| Compound | Symmetry | System | Functional | Remark | Result | lab value |
|---|---|---|---|---|---|---|
| CaAl2Si2O8 | P-3 | - | DFT (r2SCAN) | - | mean electronic relative permittivity 2.528; long-wavelength refractive index (mean over directions) 1.590; birefringence (extraordinary less ordinary index) 0.006 | CaAl2Si2O8 (anorthite, P-1): refractive index 1.585 (average index), size of the birefringence 0.013 (single crystal, at 589 nm) |
| Zn2CdMg2Se5 | #160 | under biaxial strain of +1.5% in the (0001) plane | DFT-PBEsol | doubtful | mean electronic relative permittivity 6.416; long-wavelength refractive index (mean over directions) 2.533 | - |
| BiLaRb2Te4 | #10 | - | DFT (r2SCAN) | - | mean electronic relative permittivity 7.176; long-wavelength refractive index (mean over directions) 2.679 | - |
| HfSiC2 | #8 | - | DFT-PBEsol | doubtful | mean electronic relative permittivity 11.94; long-wavelength refractive index (mean over directions) 3.456 | - |
| Mg2GeSiSb4 | #82 | - | DFT (r2SCAN) | doubtful | mean electronic relative permittivity 12.07; long-wavelength refractive index (mean over directions) 3.474 | - |
| c-Hf3N4 | - | ε_[110] = -3%, uniaxial | DFT-PBEsol | doubtful | mean electronic relative permittivity 11.76; long-wavelength refractive index (mean over directions) 3.429 | - |
| CaSrGe2Se4 | #10 | - | DFT-PBEsol | doubtful | mean electronic relative permittivity 10.57; long-wavelength refractive index (mean over directions) 3.251 | - |
| Li2Au2TiS4 | I-42m | - | DFT-PBEsol | - | mean electronic relative permittivity 7.134; long-wavelength refractive index (mean over directions) 2.671 | - |
| ZnS | #156 | under biaxial strain of +0.8% in the (0001) plane | r2SCAN+D3(BJ) | - | mean electronic relative permittivity 5.404; long-wavelength refractive index (mean over directions) 2.325; birefringence (extraordinary less ordinary index) -0.001 | unstrained ZnS (cubic, F-43m): electronic permittivity 5.13; unstrained ZnS (phase not stated): refractive index 2.4 (Ag-activated); unstrained ZnS (wurtzite, P63mc): size of the birefringence 0.02 |
| LaKCs2I6 | #225 | - | DFT-PBEsol | - | mean electronic relative permittivity 3.262; long-wavelength refractive index (mean over directions) 1.806; birefringence (extraordinary less ordinary index) 0.000 | - |
| Zn3CdAs4O14 | P1 | - | DFT-PBEsol | - | mean electronic relative permittivity 3.923; long-wavelength refractive index (mean over directions) 1.981 | - |
| Au2AsPO8 | #5 | - | DFT-PBEsol | - | mean electronic relative permittivity 4.152; long-wavelength refractive index (mean over directions) 2.038 | - |